Simulation summary

Q: What does r2SCAN meta-GGA give for the (001) surface of Y2IrGe6 [Cmce]?
A: The surface formation energy is 1.2 J/m².

Q: What does r2SCAN+U+rVV10 give for cupric sulfate [P-1]?
A: The bulk modulus B is 41 GPa.

Q: What does r2SCAN meta-GGA give for Cd2PdO4 [P4122]?
A: The bulk modulus B is 141 GPa.

Task: estimate the r2SCAN, harmonic result for RbK6Li5Ba5Zn6GeF36 [Cm].
Answer: frequency of the lowest-lying optic mode at the Brillouin-zone centre (r²SCAN, imaginary taken as negative) 27 cm^-1, highest zone-centre mode frequency from r²SCAN, neglecting LO–TO splitting 516 cm^-1, lowest cell-doubling phonon frequency (r2SCAN, negative if imaginary) 20 cm^-1, r2SCAN most negative phonon frequency (0 if no imaginary modes) 0 cm^-1, upper limit of the r2SCAN phonon spectrum 519 cm^-1 and mean vibrational frequency from the r²SCAN functional 216 cm^-1

Task: estimate the r2SCAN meta-GGA result for the (11-22) surface of Sc2Mg3Pb3 [P63/mcm].
Answer: surface formation energy 0.8 J/m²

Task: estimate the r2SCAN meta-GGA result for RbMg6(BF4)F12 [C2/m].
Answer: V/N 13 Å3/atom

Task: estimate the r2SCAN meta-GGA result for magnesium wolframate [P-1].
Answer: density 5.72 g/cm³, energy relative to competing phases 57 meV atom⁻¹ and E_coh per atom 6.10 eV/atom
Measurements on MgWO4 (P2/c) find a density of 6.89 g/cm³.

Task: estimate the r2SCAN meta-GGA result for CuMgBeAlS4 [Pc].
Answer: V/N 18 Å3/atom

Task: estimate the HSE06 without dispersion (on r2SCAN+rVV10's structures) result for Li2VO3(OH) [P21] (scheme: MBD-FI, parts: layers).
Answer: E_exf (HSE06, no dispersion) 21.9 meV Å⁻²

Q: What does r2SCAN meta-GGA give for LiCu2TaSe4 [P-42m]?
A: The enthalpy of formation is -0.8 eV/atom.

Q: What does r2SCAN meta-GGA give for CrFeCo3RhSi2 [Pmm2]?
A: The theoretical bandgap is 0.0 eV.

Task: estimate the r2SCAN+rVV10 result for the (110) surface of LaAlN [P4/nmm].
Answer: work function 2.5 eV

Q: What does r2SCAN meta-GGA give for Ti2BC [Cmcm]?
A: The bulk modulus B is 226 GPa.

Q: What does r2SCAN+U give for LiFeGeO4 [Pnma]?
A: The total magnetic moment per atom is 0.0 Bohr magnetons per atom.

Q: What does r2SCAN meta-GGA give for ditantalum carbide [P63/mmc]?
A: The bulk modulus B is 257 GPa.

Task: estimate the r2SCAN meta-GGA result for InRe3N6 [I41/amd].
Answer: enthalpy of formation 0.1 eV/atom